Calculated properties

crystal	symmetry	system	method	remark	result
non-crystalline In–Ga–Zn oxide with [In]:[Ga]:[Zn] = 1:4:1	-	Zn atom (bonded to 4 O; 3.61 Å from the defect) at interstitial H (charge +1; as a hydroxyl; nearest metals Ga at 2.3 Å, In at 2.8 Å, Ga at 3.0 Å, Zn at 3.1 Å and Ga at 3.2 Å)	r2SCAN meta-GGA	not checked against measurements; a learned potential made the glass; includes a lasting rearrangement of the glass; without the cell's charged background, about 0.2 eV higher per unit of positive charge; with the core hole its sign may differ	ΔEB(Zn 1s, initial state) with respect to the pristine-film Zn average -0.29 eV; Zn 1s BE shift (initial state only, same atom, defective minus pristine) -0.01 eV
organosilicate glass (SiCOH) with one methyl group to each Si (modelled as Si22C22O33H66)	-	reaction Si-CH3 + HBr → Si-Br + CH4 of one molecule with one Si-CH3 bond, lowest found in a search over such bonds	r2SCAN on r2SCAN+rVV10 geometries	the same calculation in r2SCAN+rVV10 missed its lab check on reaction energies; the glass is a bond-switching model	reaction energy ΔE (from the isolated molecule and bare glass, byproduct released as gas, negative if favorable) -1.17 eV
amorphous In-Ga-Zn oxide (In:Ga:Zn = 3:1:1)	-	O atom (bonded to 3 In; 2.77 Å from the defect) at an O vacancy holding one H (charge +1; as H on metal; the missing O was bonded to 1 In and 2 Ga; nearest metals Ga at 1.9 Å, Ga at 2.2 Å, In at 2.8 Å, In at 3.4 Å and In at 3.5 Å)	HSE06 on r2SCAN geometries	such values missed their lab check; a learned potential made the glass	¹⁷O C_Q 5.46 MHz
β-Si3N4(0001) (6.0 OH/nm², 6.0 NH/nm²)	-	B atom (bonded to 3 Cl, and to O of the surface) of intact adsorbed BCl3, coverage 0.67 per nm²	r2SCAN ΔSCF on r2SCAN+rVV10 geometries	not checked against measurements; the surface is metastable, as it has a lower form; a bond of the surface opens	ΔBE(B 1s) vs. gas-phase BCl3 (reference B bonded to 3 Cl) -1.88 eV; ΔBE_initial(B 1s) vs. B bonded to 3 Cl in BCl3(g) -0.70 eV; core-hole screening part of the B 1s CLS relative to B coordinated to 3 Cl in an isolated BCl3 molecule -1.18 eV
single layer Pb2STe of SnS type (upper: Pb and S, lower: Pb and Te)	-	relaxed from a polar start	HSE06 on r2SCAN+rVV10 geometries	not checked against measurements; another form is lower than the polar one	valence band maximum relative to the vacuum above (at X) -4.329 eV; conduction band minimum relative to the vacuum above (at 0.11 of the way from X to S) -2.838 eV
InP	-	(Vac_In + O_P) complex, charge -1, spin 1/2, about Cs symmetry, nucleus: In with 4 P at 2.54 to 2.58 Å, 2.55 Å from the atom with the most spin, mean of 2 alike	r2SCAN on HSE06 geometries	the isotropic part lacks core polarization; in a test radical the isotropic part was over 25% off the all-electron value	¹¹⁵In isotropic hyperfine constant -85.5 MHz; b(¹¹⁵In) (A∥ = a + 2b) 1.75 MHz
the reaction Zr(CH3CH(CH2)CH3)F3* + H* → ZrF3* + CH3CH(CH3)CH3* on Al-terminated D023-ZrAl3(110)	-	-	harmonic transition-state theory on optB88-vdW//rev-vdW-DF2	the same calculation in rev-vdW-DF2 missed its lab check on barriers	log10(kf/s⁻¹) at 200 °C, per site at unit coverages -0.1; log10(kf/s⁻¹) at 300 °C, per site at unit coverages 2.4; log10(kf/s⁻¹) at 400 °C, per site at unit coverages 4.2; log10 of the reverse rate coefficient in s⁻¹ per surface site at 300 °C, for unit coverages of the reacting species 3.9
lithium in place of an tungsten atom in amorphous W39Si23N38	-	mean over sites	r2SCAN meta-GGA	not checked against measurements; a learned potential made the glass; sites were chosen for an easy hop of the host's atom	ΔE‡ for the hop into a neighboring W vacancy 0.27 eV
Cl_1 on monolayer MoSe2	-	-	transition-state theory on PBEsol with r2SCAN+rVV10's prefactor	the same calculation in r2SCAN+rVV10 missed its lab check on barriers; only a scale, as the barrier is under 3 kT	surface-diffusion hop rate per path, lowest-barrier direction, 250 °C 6.3e+10 s⁻¹; surface-diffusion hop rate per path, lowest-barrier direction, 400 °C 1.1e+11 s⁻¹
V_N with OH added near the Si3N4/Si(001) interface	-	0.1 Å into the Si from interface 1	r2SCAN meta-GGA	one site in one model; shallow levels aren't counted; the passivant doesn't stay bonded at the defect	single stable charge state over the full range of EF in the Si gap 0.00 e
Si3Ge (P-4m2) with a substitutional Mn concentration of 7.5×10²⁰/cm³ (6.25% of Ge lattice sites)	-	ordered alloy, periodic array of neutral dopants, at the undoped r2SCAN lattice, no spin-orbit coupling	LAK on r2SCAN geometries	not checked against measurements; the valence band edge is ill-defined	mean position of the minority-spin Mn d resonance in the conduction band with respect to the valence band top 1.68 eV; lower band edge of the minority-spin Mn d states inside the conduction band, above EV 0.93 eV; highest energy of the minority-spin Mn d-like states in the conduction band above the top of the valence band 2.73 eV; electron occupancy of the spin-down (minority) Mn d level in the conduction band 0.0 %; minority-spin Mn d conduction-band level weight on Mn 50 %
gas-phase dissociation AsMe2(NEtMe) → AsMe(NEtMe) + CH3	-	-	B2GP-PLYP-D3(BJ)//ωB97X-D3(BJ)	not checked against measurements	ΔE_diss(0 K) 2.52 eV
bixbyite In2O3	Ia-3	interstitial F, charge 0, C1 symmetry, local vibrational mode: the 2nd highest of 2, in a phonon gap	r2SCAN meta-GGA	-	fractional contribution of the defect's fluorine atom to the kinetic energy of the mode 0.17; normalized kinetic energy distribution (KED) weight in the mode for a neighboring O atom 2.26 Å away from the defect's F 0.12; normalized kinetic energy distribution (KED) weight in the mode for a neighboring O atom 2.47 Å away from the defect's F 0.09; normalized kinetic energy distribution (KED) weight in the mode for a neighboring In atom 2.17 Å away from the defect's F 0.05; normalized kinetic energy distribution (KED) weight in the mode for a neighboring In atom 2.13 Å away from the defect's F 0.04; normalized kinetic energy distribution (KED) weight in the mode for a neighboring O atom 2.53 Å away from the defect's F 0.04
wurtzite GaN	P63mc	Ca on Ga's site next to Mn on Ga's site, charge -1, spin 2, about Cs symmetry, nucleus: Ga with 4 N at 1.90 to 1.96 Å, 3.29 Å from the atom with the most spin, mean of 2 alike	r2SCAN on HSE06 geometries	-	⁶⁹Ga quadrupole coupling constant -10.7 MHz; local spin population from Voronoi analysis 0.008 electrons
CdTe	-	Al_i defect	HSE06 hybrid DFT	a lower state may be missing; a further charge may be stable; this method missed its lab check	maximum stable charge state, q_max 3 e; lowest stable charge state 0.00 e
slab model of the orthorhombic Pca21 ZrO2 (100) surface (free-standing, 6 cation layers)	-	polar axis c, 1×2 cell, bare, doped with 1 Ce for Zr per 51 Å² cell, dopants in the second cation layer	PBEsol on r2SCAN+rVV10 geometries	not checked against measurements	doping energy per Ce atom, fluorite CeO2 source and m-ZrO2 sink 0.461 eV per Ce; Δ(E_vac,near − E_vac,far) on doping (faces near to and far from the dopants) -0.05 eV